Calculated properties

With r2SCAN on r2SCAN+rVV10 geometries, we obtain for reacted thiophene (split into C4H4 (on W) and S (on W)) on bare W(110) (coverage 0.88 per nm²) (remark: other products may be lower) a work function with the adsorbate of 4.46 eV.